Simulation summary

gas-phase addition pathway from RuOF4 + SiH2Cl2 to Ru(SiH2ClO)ClF4
functional: ωB97M-V//ωB97X-D3(BJ)
remark: not checked against measurements; spin-contaminated; a species has a lower, rearranged form
reaction enthalpy ΔHr (298 K): 18.3 kJ mol⁻¹
ΔG of reaction at 100 °C and 1 bar: 75.5 kJ mol⁻¹
ΔG of reaction at 200 °C and 1 bar: 91.0 kJ mol⁻¹
ΔG of reaction at 300 °C and 1 bar: 106.2 kJ mol⁻¹
ΔG of reaction at 400 °C and 1 bar: 121.2 kJ mol⁻¹

gas-phase oxidative addition RhCp + PH3 → RhH(PH2)Cp
functional: PBE0-D3(BJ)//ωB97X-D3(BJ)
remark: the same calculation in ωB97M-V missed its lab check on transition metals' reaction enthalpies
reaction enthalpy ΔHr (298 K): -188.2 kJ mol⁻¹

gas-phase proton-transfer reaction SiCl(CH3)(NH2)2 + NH3 → SiCl(NH2)3 + CH4
functional: PBE0-D3(BJ)//ωB97X-D3(BJ)
reaction enthalpy ΔHr (298 K): -61.4 kJ mol⁻¹

the gas-phase protolysis Nb(OH)3F2 + H2O → Nb(OH)4F + HF
functional: CCSD(T)//ωB97X-D3(BJ)
remark: the same calculation in ωB97M-V missed its lab check on transition metals' reaction enthalpies
reaction enthalpy ΔHr (298 K): 32.3 kJ mol⁻¹

exchange reaction TiF4(g) + SnCl4(g) → TiClF3(g) + SnCl3F(g)
functional: PBE0-D3(BJ)//ωB97X-D3(BJ)
remark: not checked against measurements
reaction enthalpy ΔHr (298 K): 60.3 kJ mol⁻¹

gas-phase formation of Ta(SiCl3)I4 and SiCl3I from TaI5 and Si2Cl6 by silylation
functional: r2SCAN-D4//ωB97X-D3(BJ)
remark: not checked against measurements; an atom bridges the metal and another atom in the product
reaction enthalpy ΔHr (298 K): 38.9 kJ mol⁻¹

gas-phase oxidative addition Rh(acac) + Cl2 → Rh(acac)Cl2, acac: acetylacetonate
functional: r2SCAN-D4//ωB97X-D3(BJ)
remark: the same calculation in ωB97M-V missed its lab check on transition metals' reaction enthalpies; a ground state's spin is unsure
reaction enthalpy ΔHr (298 K): -397.9 kJ mol⁻¹

the gas-phase protolysis ScClF2 + HF → ScF3 + HCl
functional: PBE0-D3(BJ)//ωB97X-D3(BJ)
remark: the same calculation in ωB97M-V missed its lab check on transition metals' reaction enthalpies
reaction enthalpy ΔHr (298 K): -12.5 kJ mol⁻¹

gas-phase proton-transfer reaction ZrH2Cl2 + H2 → ZrH3Cl + HCl
functional: r2SCAN-D4//ωB97X-D3(BJ)
remark: the same calculation in ωB97M-V missed its lab check on transition metals' reaction enthalpies
reaction enthalpy ΔHr (298 K): 217.3 kJ mol⁻¹

the gas-phase silylation ZrF4 + Si2Cl6 → Zr(SiCl3)F3 + SiCl3F
functional: CCSD(T)//ωB97X-D3(BJ)
remark: not checked against measurements; an atom bridges the metal and another atom in the product
reaction enthalpy ΔHr (298 K): 69.5 kJ mol⁻¹

exchange reaction NbH3Cl2(g) + AlH3(g) → NbH4Cl(g) + AlH2Cl(g)
functional: CCSD(T)//ωB97X-D3(BJ)
remark: not checked against measurements
reaction enthalpy ΔHr (298 K): 53.6 kJ mol⁻¹

gas-phase ligand transfer Zr(N(CH3)2)4 + Si2H6 -> ZrH(N(CH3)2)3 + CH3N(CH3)SiH2SiH3
functional: ωB97M-V//ωB97X-D3(BJ)
remark: not checked against measurements
reaction enthalpy ΔHr (298 K): 49.5 kJ mol⁻¹
ΔG of reaction at 100 °C and 1 bar: 43.3 kJ mol⁻¹
ΔG of reaction at 200 °C and 1 bar: 40.8 kJ mol⁻¹
ΔG of reaction at 300 °C and 1 bar: 38.2 kJ mol⁻¹
ΔG of reaction at 400 °C and 1 bar: 35.4 kJ mol⁻¹

gas-phase ligand exchange Ni(tmeda)Cl2 + SiH3N(CH3)2 → Ni(N(CH3)2)(tmeda)Cl + SiH3Cl, tmeda: tetramethylethylenediamine
functional: ωB97M-V//ωB97X-D3(BJ)
remark: not checked against measurements
reaction enthalpy ΔHr (298 K): 109.7 kJ mol⁻¹
ΔG of reaction at 100 °C and 1 bar: 115.3 kJ mol⁻¹
ΔG of reaction at 200 °C and 1 bar: 117.1 kJ mol⁻¹
ΔG of reaction at 300 °C and 1 bar: 118.9 kJ mol⁻¹
ΔG of reaction at 400 °C and 1 bar: 120.8 kJ mol⁻¹

the gas-phase protolysis Ti(CH3O)2I2 + CH3OH → Ti(CH3O)3I + HI
functional: PBE0-D3(BJ)//ωB97X-D3(BJ)
remark: the same calculation in ωB97M-V missed its lab check on transition metals' reaction enthalpies
reaction enthalpy ΔHr (298 K): 8.8 kJ mol⁻¹

gas-phase protolysis TiCp(OH)2Cl + H2O → TiCp(OH)3 + HCl
functional: PW6B95-D3(BJ)//ωB97X-D3(BJ)
remark: the same calculation in ωB97M-V missed its lab check on transition metals' reaction enthalpies
reaction enthalpy ΔHr (298 K): 44.5 kJ mol⁻¹

the gas-phase protolysis Hf(NH2)3F + NH3 → Hf(NH2)4 + HF
functional: r2SCAN-D4//ωB97X-D3(BJ)
remark: the same calculation in ωB97M-V missed its lab check on transition metals' reaction enthalpies
reaction enthalpy ΔHr (298 K): 128.3 kJ mol⁻¹